{"compound": "ZrHfCo₄Si₄", "space_group": "C2/m", "system": "under biaxial strain of +1.5% in the (100) plane", "method": "PET-OMAD-S (machine-learned potential)", "energy relative to the unstrained cell [meV/atom]": 5.933, "mean in-plane stress, positive in tension [GPa]": 4.705}
{"compound": "ScTaO₄ (scandium orthotantalate)", "space_group": "Cmmm", "system": "under biaxial strain of -3.6% in the (001) plane", "method": "DFT (PBE)", "calculated smallest direct gap [eV]": 2.631}